Simulation summary

amorphous In<sub>0.84</sub>Sn<sub>0.16</sub>O<sub>1.58</sub> by r2SCAN+rVV10 (remark: a learned potential made the glass; this method failed its lab check; its conductivities tend to be low) → Allen-Feldman thermal conductivity at 300 K 0.808 W/(m K), thermal diffusivity at 300 K 0.326 mm²/s
amorphous Si<sub>0.59</sub>C<sub>0.12</sub>H<sub>0.29</sub> (mass density 2.250 g cm⁻³) by r2SCAN+rVV10 (remark: a learned potential made the glass; the alloy has partly unmixed; this method failed its lab check; its conductivities tend to be low) → Allen-Feldman thermal conductivity at 300 K 0.609 W/(m K), thermal diffusivity at 300 K 0.328 mm²/s
amorphous SnO<sub>2</sub>-Ga<sub>2</sub>O<sub>3</sub> (molar ratio 78.8:21.2) by r2SCAN+rVV10 (remark: a learned potential made the glass; this method failed its lab check; its conductivities tend to be low) → Allen-Feldman thermal conductivity at 300 K 0.836 W/(m K), thermal diffusivity at 300 K 0.331 mm²/s
amorphous Al<sub>2</sub>O<sub>3</sub>-Ta<sub>2</sub>O<sub>5</sub>-ZrO<sub>2</sub>-SiO<sub>2</sub> (molar ratio 32.5:30.1:29.3:8.1) by r2SCAN+rVV10 (remark: a learned potential made the glass; this method failed its lab check; its conductivities tend to be low) → Allen-Feldman thermal conductivity at 300 K 0.816 W/(m K), thermal diffusivity at 300 K 0.352 mm²/s
amorphous Al63Hf15Zr15Y7 oxynitride with 40% N by r2SCAN+rVV10 (remark: a learned potential made the glass; this method failed its lab check; its conductivities tend to be low) → Allen-Feldman thermal conductivity at 300 K 0.965 W/(m K), thermal diffusivity at 300 K 0.409 mm²/s
amorphous Hf67Mg33 oxide by r2SCAN+rVV10 (remark: a learned potential made the glass; this method failed its lab check; its conductivities tend to be low) → Allen-Feldman thermal conductivity at 300 K 0.844 W/(m K), thermal diffusivity at 300 K 0.324 mm²/s
amorphous In81Mg19 oxide by r2SCAN+rVV10 (remark: a learned potential made the glass; this method failed its lab check; its conductivities tend to be low) → Allen-Feldman thermal conductivity at 300 K 0.803 W/(m K), thermal diffusivity at 300 K 0.318 mm²/s
amorphous Hf85Si15 oxynitride with 50% N by r2SCAN+rVV10 (remark: a learned potential made the glass; this method failed its lab check; its conductivities tend to be low) → Allen-Feldman thermal conductivity at 300 K 0.761 W/(m K), thermal diffusivity at 300 K 0.316 mm²/s
amorphous La<sub>0.5</sub>Zr<sub>0.5</sub>O<sub>1.17</sub>N<sub>0.39</sub> by r2SCAN+rVV10 (remark: a learned potential made the glass; this method failed its lab check; its conductivities tend to be low) → Allen-Feldman thermal conductivity at 300 K 0.775 W/(m K), thermal diffusivity at 300 K 0.359 mm²/s
amorphous Sb28Se72 by r2SCAN+rVV10 (remark: a learned potential made the glass; this method failed its lab check; its conductivities tend to be low) → Allen-Feldman thermal conductivity at 300 K 0.155 W/(m K), thermal diffusivity at 300 K 0.117 mm²/s
amorphous Si<sub>0.6</sub>B<sub>0.11</sub>N<sub>0.21</sub>H<sub>0.08</sub> (mass density 2.279 g cm⁻³) by r2SCAN+rVV10 (remark: a learned potential made the glass; the alloy has partly unmixed; this method failed its lab check; its conductivities tend to be low) → Allen-Feldman thermal conductivity at 300 K 0.701 W/(m K), thermal diffusivity at 300 K 0.398 mm²/s
amorphous Ta43Zr38Ti19 oxide by r2SCAN+rVV10 (remark: a learned potential made the glass; this method failed its lab check; its conductivities tend to be low) → Allen-Feldman thermal conductivity at 300 K 0.866 W/(m K), thermal diffusivity at 300 K 0.353 mm²/s
amorphous Te<sub>68</sub>Sb<sub>32</sub> by r2SCAN+rVV10 (remark: a learned potential made the glass; this method failed its lab check; its conductivities tend to be low) → Allen-Feldman thermal conductivity at 300 K 0.173 W/(m K), thermal diffusivity at 300 K 0.151 mm²/s
amorphous Se<sub>60</sub>Ge<sub>25</sub>Te<sub>15</sub> by r2SCAN+rVV10 (remark: a learned potential made the glass; this method failed its lab check; its conductivities tend to be low) → Allen-Feldman thermal conductivity at 300 K 0.133 W/(m K), thermal diffusivity at 300 K 0.108 mm²/s
amorphous Ta<sub>2</sub>O<sub>5</sub>-SiO<sub>2</sub>-ZrO<sub>2</sub>-Y<sub>2</sub>O<sub>3</sub> (molar ratio 25:39.5:28.9:6.6) by r2SCAN+rVV10 (remark: a learned potential made the glass; this method failed its lab check; its conductivities tend to be low) → Allen-Feldman thermal conductivity at 300 K 0.689 W/(m K), thermal diffusivity at 300 K 0.320 mm²/s
amorphous SiO<sub>0.78</sub>N<sub>0.81</sub> by r2SCAN+rVV10 (remark: a learned potential made the glass; this method failed its lab check; its conductivities tend to be low) → Allen-Feldman thermal conductivity at 300 K 1.11 W/(m K), thermal diffusivity at 300 K 0.576 mm²/s